Calculated properties

crystal & system & theory & remark & E_th (thermochemical, 0 K) [eV] \\
\hline
gas-phase ion-pair formation e⁻ + Se(SMe)2 → Se(SMe)⁻ + SMe⁺ (rearranged) + e⁻ & - & B2GP-PLYP-D3(BJ)//ωB97X-D3(BJ) & not checked against measurements & 8.22 \\
gas-phase dissociative ionization e⁻ + Y(iPr)Cl2 → Y(iPr)Cl + Cl⁺ + 2 e⁻ & - & CCSD(T)//ωB97X-D3(BJ) & not checked against measurements & 18.29 \\
the gas-phase ion-pair formation e⁻ + Hf(NMe2)3(OSiH3) → Hf(NMe2)3⁺ + SiH3O⁻ + e⁻ & - & r2SCAN-D4//ωB97X-D3(BJ) & not checked against measurements & 8.12 \\
gas-phase dissociative ionization e⁻ + CrCp(CO)(NO) → CrCp(CO) + NO⁺ + 2 e⁻ & - & B2GP-PLYP-D3(BJ)//ωB97X-D3(BJ) & not checked against measurements & 10.77 \\
neutral pyridine loss from gaseous WOCl₄(py) upon electron attachment to give WOCl₄⁻ & py: pyridine & ωB97M-V//ωB97X-D3(BJ) & not checked against measurements & -2.80 \\
gas-phase dissociative ionization e⁻ + Si(NMe2)2 → Si(NMe2) + NMe2⁺ (rearranged) + 2 e⁻ & - & PBE0-D3(BJ)//ωB97X-D3(BJ) & not checked against measurements & 9.26 \\
dissociative electron capture by Cu(O₂CH)₂ in the gas phase giving Cu(O₂CH) + O₂CH⁻ & - & CCSD(T)//ωB97X-D3(BJ) & not checked against measurements & 0.15 \\
the gas-phase dissociative ionization e⁻ + LaH(iPr)2 → LaH(iPr) + iPr⁺ + 2 e⁻ & - & r2SCAN-D4//ωB97X-D3(BJ) & not checked against measurements & 9.72 \\
gas-phase dissociative electron attachment e⁻ + BCpMe2 → BMe2⁻ + Cp & - & ωB97M-V//ωB97X-D3(BJ) & not checked against measurements & 3.63 \\
the gas-phase ion-pair formation e⁻ + Hf(NMe2)(OH)3 → Hf(OH)3⁻ + NMe2⁺ (rearranged) + e⁻ & - & ωB97M-V//ωB97X-D3(BJ) & not checked against measurements & 9.29 \\
gas-phase dissociative ionization e⁻ + P(SMe)3 → P(SMe)2 + SMe⁺ (rearranged) + 2 e⁻ & - & ωB97M-V//ωB97X-D3(BJ) & not checked against measurements & 10.48 \\
gas-phase dissociative electron attachment e⁻ + Ge(OMe)4 → Ge(OMe)3⁻ + OCH3 & - & CCSD(T)//ωB97X-D3(BJ) & not checked against measurements & 1.50 \\